DFT results

| crystal | system | method | remark | triplet-to-singlet electronic energy change [eV] |
|---|---|---|---|---|
| gaseous CuO2⁻ | triplet, anion of: copper dioxide | PBE0-D3(BJ)//ωB97X-D3(BJ) | the singlet is spin-contaminated, so the true gap is probably about twice this | 0.16 |
| gaseous RhOCl2⁺ | triplet, cation of: dichlorooxorhodium | PBE0-D3(BJ)//ωB97X-D3(BJ) | a ground state's spin is unsure | 0.09 |
| gaseous In(OH2)⁻ | triplet, in loosely held pieces, anion of: aquaindium | ωB97M-V//ωB97X-D3(BJ) | the singlet is spin-contaminated, so the true gap is probably about twice this | 0.12 |
| gaseous Mo(NtBu) | name: (tert-butylimido)molybdenum | PBE0-D3(BJ)//ωB97X-D3(BJ) | the singlet is spin-contaminated, so the true gap is probably about twice this; a ground state's spin is unsure | 0.31 |
| gaseous B(CO)⁻ | triplet, anion of: carbonylboron | r2SCAN-D4//ωB97X-D3(BJ) | the singlet is spin-contaminated, so the true gap is probably about twice this | 0.16 |
| gaseous Mo(NtBu)Me⁺ | triplet, cation of: (tert-butylimido)(methyl)molybdenum | PBE0-D3(BJ)//ωB97X-D3(BJ) | the singlet is spin-contaminated, so the true gap is probably about twice this | 0.40 |
| gaseous ZrI⁺ | triplet, cation of: zirconium monoiodide | ωB97M-V//ωB97X-D3(BJ) | the singlet is spin-contaminated, so the true gap is probably about twice this | 0.16 |
| gaseous WO | name: tungsten monoxide | PBE0-D3(BJ)//ωB97X-D3(BJ) | the singlet is spin-contaminated, so the true gap is probably about twice this; a ground state's spin is unsure | 0.30 |
| gaseous HfCl(NH3)⁻ | triplet, anion of: amminechlorohafnium | ωB97M-V//ωB97X-D3(BJ) | the singlet is spin-contaminated, so the true gap is probably about twice this; a ground state's spin is unsure; more diffuse functions might bind the anion more | 0.02 |
| gaseous IrCl3Br⁻ | triplet, anion of: bromotrichloroiridium | r2SCAN-D4//ωB97X-D3(BJ) | the singlet is spin-contaminated, so the true gap is probably about twice this | 0.22 |
| gaseous Ni(dmamp)⁺ | triplet, cation of: (1-dimethylamino-2-methyl-2-propoxo)nickel | PBE0-D3(BJ)//ωB97X-D3(BJ) | the singlet is spin-contaminated, so the true gap may differ much | 0.32 |
| gaseous MoOF2 | name: difluorooxomolybdenum | ωB97M-V//ωB97X-D3(BJ) | the singlet is spin-contaminated, so the true gap is probably about twice this | 0.26 |
| gaseous SF⁺ | triplet, cation of: sulfur monofluoride | r2SCAN-D4//ωB97X-D3(BJ) | the singlet is spin-contaminated, so the true gap is probably about twice this | 0.39 |
| gaseous Si(NSi2H6)⁻ | triplet, anion of: (disilylamido)silicon | PBE0-D3(BJ)//ωB97X-D3(BJ) | the singlet is spin-contaminated, so the true gap is probably about twice this | 0.16 |
| gaseous MoCl3Br | name: bromotrichloromolybdenum | ωB97M-V//ωB97X-D3(BJ) | the singlet is spin-contaminated, so the true gap is probably about twice this | 0.32 |
| gaseous VOCl | name: chlorooxovanadium | r2SCAN-D4//ωB97X-D3(BJ) | the singlet is spin-contaminated, so the true gap is probably about twice this | 0.18 |